First-principles data

a mean-field microkinetic model on optB88-vdW//rev-vdW-DF2 (worse than guessing on published processes) run on thermal ALD cycle Co(CO)3(NO) / purge / CH3OH / purge for Co on Co(0001), doses: 10 Pa for 2 s then 100 Pa for 10 s, with 5 s purges (remark: this model missed its lab check; the model has no sink for the precursor's carbon, so any that stays limits growth; no growth of Co, with solid CoN (which is unstable to its elements at 300 °C, and so stands for an impure film) favoured; that may be false, as this functional puts deposition too far uphill) finished: net GPC (Co, 100 °C) = 0.00 atoms/nm²
scalar-relativistic r2SCAN run on P + Re system (two neutral atoms in free space), pair energy minus the sum of the isolated-atom energies, lowest state found (remark: not checked against measurements; lacks spin-orbit coupling, which matters here) finished: interaction energy at a separation of 0.9 Å = 193.8 eV, interaction energy at a separation of 1 Å = 120.3 eV, interaction energy at a separation of 1.1 Å = 75.48 eV, interaction energy at a separation of 1.2 Å = 47.79 eV, interaction energy at a separation of 1.3 Å = 29.56 eV, interaction energy at a separation of 1.4 Å = 17.05 eV
r2SCAN on HSE06 geometries run on GaN, Sb(N) defect, charge +2, spin 1, about C1 symmetry, nucleus: Sb with 4 Ga at 2.44 to 2.55 Å, part of the defect and with the most spin (remark: the ground state is unsure) finished: ¹²¹Sb nuclear quadrupole coupling constant = 670 MHz, integrated spin magnetization in the atom's Voronoi volume = 0.774 electrons
ωB97M(2)//PBE0-D3(BJ) run on gas-phase reaction V(OEt)4 → VH(OEt)3 + MeCHO (remark: not checked against measurements) finished: enthalpy of reaction at 298 K = 199.1 kJ/mol
one-shot HSE06 on r2SCAN+rVV10 orbitals and geometries run on (001)-oriented freestanding β-Ga2O3 (C2/m) film 6 cation layers thick, indices based on a 12.2 × 3.0 × 5.8 Å unit cell, 2×1 supercell, coverage of 2 HF per 37 Å² on each side (remark: not checked against measurements) finished: specific surface energy (mean of both faces, relative to the crystal and free HF at 0 K) = -0.47 J/m2, energy relative to the bulk β (C2/m) phase and free HF at 0 K = -90.1 meV per cation, ΔE per adsorbed HF with respect to the clean film (negative when adsorption is favored) = -2.223 eV
r2SCAN ΔSCF on r2SCAN+rVV10 geometries run on Mo(110) slab with a p(2×1) array of O adatoms in threefold-coordinated hollows (½ monolayer), O atom (bonded to C, and to 2 Mo of the surface) of intact adsorbed CO2, surface concentration Γ = 0.89 nm⁻² (remark: not checked against measurements) finished: O 1s BE shift (after adding the work function of the surface without adsorbates, reference: O attached to C in CO2 vapor) = -5.23 eV, initial-state O 1s chemical shift referenced to C-bonded O in the free CO2 molecule, after adding the surface's pre-adsorption work function = -0.40 eV, final-state relaxation contribution to the O 1s chemical shift from oxygen bonded to carbon in the free CO2 molecule, vacuum-referenced by adding the adsorbate-free surface's work function = -4.83 eV
DFT-HSE06 run on c-In2O3, O(i)-O(i), charge +1, spin 1/2, about C1 symmetry, nucleus: In with 6 O at 2.09 to 2.23 Å, 2.2 Å from the atom with the most spin finished: ¹¹⁵In nuclear quadrupole coupling constant = 222 MHz, asymmetry of the EFG tensor = 0.33, integrated spin magnetization in the atom's Voronoi volume = -0.002 electrons, integrated s spin density inside the atomic PAW sphere = -0.001 electrons, spin-up minus spin-down p occupation in the atom's PAW sphere = -0.003 electrons
DFT-r2SCAN run on fcc Ir symmetric tilt Σ5 (310)/[001] GB with Mo solute, on an Ir site at a distance of 2.9 Å from the grain boundary plane, 1 solute atom per 0.94 nm² of boundary (remark: this method missed its lab check) finished: segregation energy from substitutional solution in bulk iridium (negative when the solute is bound) = 0.09 eV
DFT-HSE06 run on O-vacancy defect near the interface between SiO2 and Si(110), 2.6 Å into the a-SiO2 layer from interface 2, bonded to 2 Si, E_F at E_V(Si), reference: O2 molecules (remark: one site in one model; not checked against measurements) finished: ΔE_f, charge state 0 = 5.03 eV
rev-vdW-DF2 run on CF2O_ads on copper (111) (remark: this method missed its lab check) finished: adsorption energy, with more negative values meaning stronger binding = -0.17 eV, ΔE_form (ref. H2O(g), CH4(g), HF(g), H2(g)) = 2.59 eV
HSE06+D3(BJ)//r2SCAN+rVV10 run on Mn6 cluster adsorbed on monolayer WS2, most stable structure located, not reacted with the substrate (remark: the same calculation in r2SCAN+rVV10 missed its lab check; the flat form isn't level) finished: binding energy per atom relative to isolated adatoms (positive = bound) = 0.90 eV, binding energy per atom relative to free atoms (positive = bound) = 1.34 eV
ωB97M-V//ωB97X-D3(BJ) run on the gas-phase dissociative electron attachment e⁻ + CF3CF2CHF2 → CHF2CF2⁻ + CF3, parent molecule: 1,1,1,2,2,3,3-heptafluoropropane (remark: not checked against measurements) finished: 0 K thermochemical limit for the reaction = 2.39 eV
r2SCAN+rVV10 run on substrate-free Hf0.5Zr0.5O2 film with a thickness of 8 cation layers, cut parallel to the (110) plane of the polar Pca21 crystal, polar axis c, Hf and Zr in alternate planes, with 1 × (3 O replaced by 2 N) on each face per 37 Å² cell (remark: not checked against measurements) finished: specific surface energy (mean of both faces, relative to the crystal and free NH3 and H2O at 0 K) = 3.97 J/m2, E_form referenced to monoclinic P21/c bulk and free molecular NH3 and H2O at 0 K = 1180.3 meV per cation, bulk energy difference ΔE, parent phase minus monoclinic (P21/c) phase = 39.3 meV per cation, energy of the substituted film plus released H2O minus that of the bare film plus consumed NH3, per 3 O replaced by 2 N = 4.618 eV, absolute vacuum-level difference between the two surfaces = 0.35 eV, Δ(E_vac − E_VBM) relative to the bare film (bulk VBM, mean of the two faces) = -0.32 eV
HSE06 (partly with r2SCAN force constants) + T-matrix and Boltzmann transport run on MgO (Fm-3m), C on Mg's site, charge -2, 2 unpaired electrons, C relaxed off the site, like an interstitial beside a vacancy, no free-carrier scattering, 1e20 defects/cm³ (remark: the same calculation in r2SCAN missed its lab check on dopants that give free carriers; the defect's scattering is probably a little low; leaves out scattering by the defect's spin or reorientation) finished: average phonon-defect scattering rate at 2 THz = 24 ns⁻¹, average phonon-defect scattering rate at 3 THz = 260 ns⁻¹, average phonon-defect scattering rate at 4 THz = 320 ns⁻¹, average phonon-defect scattering rate at 6 THz = 290 ns⁻¹, average phonon-defect scattering rate at 8 THz = 250 ns⁻¹, average phonon-defect scattering rate at 12 THz = 270 ns⁻¹
r2SCAN+rVV10 run on substrate-free ZrO2 film with a thickness of 6 cation layers, cut parallel to the (001) plane of the polar Pca21 crystal, Ge-doped in the outermost cation plane of the negative polar face, 1 Zr replaced per 1×2 cell of 53 Å², 2 H⁺ per cell added to that face and 2 OH⁻ to the positive face, polar axis c (remark: not checked against measurements) finished: Ge dopant formation energy with rutile GeO2 as source and monoclinic ZrO2 as sink = -0.521 eV per Ge
rev-vdW-DF2 run on subsurface B interstitial in NiSi(111) (Ni/Si termination), axes b < a < c, 1.3 B atoms/nm², most stable site 2.15 to 4.3 Å deep (remark: this method missed its lab check on pure metals) finished: ΔE_abs for BH3(g) → B(abs) + 3/2 H2(g) (negative if exothermic) = 0.64 eV, relative energy vs. surface B = 1.66 eV
r2SCAN+rVV10 run on ZnEt2 on the adsorbate-free Ti(0001) surface, undissociated, 0.84 molecules/nm² (remark: the slab's magnetism is unchecked; the slab's magnetism is probably much exaggerated; at best metastable, as a reacted form is lower in r2SCAN+rVV10) finished: min. d(Zn–Ti), adsorbate Zn to surface Ti = 2.70 angstrom, min. d(C–Ti), adsorbate C to surface Ti = 2.05 angstrom, min. d(H–Ti), adsorbate H to surface Ti = 1.99 angstrom, maximum adsorption-induced Zn–C bond length change = 0.291 angstrom, maximum adsorption-induced C–H bond length change = 0.053 angstrom, largest C-C bond length change upon adsorption = -0.024 angstrom
PBE0-D3(BJ) run on gas-phase reaction ZnHCl → Zn + HCl (remark: not checked against measurements) finished: one-step activation enthalpy at 298 K = 272.4 kJ/mol, molar entropy of activation for one step at 298 K and 1 bar = 20 J/(mol K)
r2SCAN+rVV10 run on a-Al2O3 with an OH site density of 7.2 sites/nm², reaction [C4H7O2]* + MoO2Cl2 → Cl* + [C4H7O2]MoO2Cl* at a full inhibitor layer of butanoic acid (bound by nPrCOOH + OH* → C4H7O2* + H2O; 4.5 per nm²), A = 1.11 nm² per cell (remark: an unconfirmed saddle; one patch of a glass that a learned potential made; the slab has a lower form) finished: TS bond length of the reacting Mo–O pair = 2.24 angstrom, TS bond length of the reacting Cl–Al pair = 2.55 angstrom, TS bond length of the reacting Mo–Cl pair = 2.37 angstrom, TS bond length of the reacting O–Al pair = 2.09 angstrom
HSE06 on r2SCAN geometries run on amorphous phase of In-Ga-Zn-O with 2:1:1 cation stoichiometry, Zn atom (neighbours O at 1.92, 1.94 and 2.04 Å; nearest metal Ga at 2.62 Å; 4.61 Å from the defect) at an O vacancy holding one H (charge 0; as H on metal; the missing O was bonded to 3 In and 1 Ga; nearest metals In at 1.8 Å, In at 2.4 Å, Ga at 2.5 Å, In at 3.5 Å and In at 3.6 Å) (remark: a learned potential made the glass; this form is never the stable one in HSE06) finished: local s spin magnetization inside the PAW sphere = 0.064 electrons, on-site p spin magnetisation within the PAW radius = 0.071 electrons, n_d↑ − n_d↓ in the atom's PAW sphere = 0.011 electrons
HSE06 (partly with r2SCAN force constants) + T-matrix and Boltzmann transport run on 3C-SiC (F-43m), Fe on Si's site, charge +1, 1 unpaired electron, no free-carrier scattering, 1e20 defects/cm³ (remark: the same calculation in r2SCAN missed its lab check on dopants that give free carriers; the defect's scattering is probably a little low; leaves out scattering by the defect's spin or reorientation; from a small supercell, whose images affect the defect strongly) finished: average phonon-defect scattering rate at 2 THz = 0.17 ns⁻¹, average phonon-defect scattering rate at 3 THz = 1.0 ns⁻¹, average phonon-defect scattering rate at 4 THz = 4.5 ns⁻¹, average phonon-defect scattering rate at 6 THz = 160 ns⁻¹, average phonon-defect scattering rate at 8 THz = 120 ns⁻¹, average phonon-defect scattering rate at 12 THz = 81 ns⁻¹
DD-r2SCAN run on monoclinic HfO2, F(O)-H(i), global-minimum configuration found for each charge state (remark: the pair may not be bound; not checked against measurements) finished: ε(0/2+) − E_v = 4.22 eV, dε(+2/0)/dP, referenced to the VBM = 6 meV/GPa, pressure coefficient of the (+2/0) transition level relative to the conduction band, as depth below the CBM = 2 meV/GPa
TASK on r2SCAN+rVV10 geometries run on shorted parallel-plate capacitor made of (0001)-oriented WZ AlN and (111)-oriented, nitrogen-terminated NbN electrodes, 8-cation-layer monodomain film, abrupt interfaces, NaCl-type NbN strained to match (remark: the same calculation in r2SCAN+rVV10 missed its lab check; an electrode reconstructed; includes any change in the interface's bonding) finished: change in electron Schottky barrier height on polarization reversal (P away from minus toward the electrode) = 1.14 eV
DFT-r2SCAN run on gallium zinc oxide (amorphous, 1 Ga per 1 Zn), Ga atom (bonded to 5 O; 2.39 Å from the defect) at interstitial H (charge -1; as a hydroxyl; nearest metals Ga at 2.4 Å, Zn at 2.4 Å, Ga at 2.7 Å, Ga at 2.8 Å and Ga at 2.8 Å) (remark: not checked against measurements; a learned potential made the glass; metals trap two of the electrons, and in HSE06 such forms are almost never as stable as charge +1; includes a lasting rearrangement of the glass; without the cell's charged background, about 0.2 eV higher per unit of positive charge; with the core hole its sign may differ) finished: initial-state ΔBE(Ga 1s) vs. the Ga mean in the defect-free film = 0.25 eV, ΔE_B(Ga 1s, initial state) with respect to the same site in the defect-free cell = -0.03 eV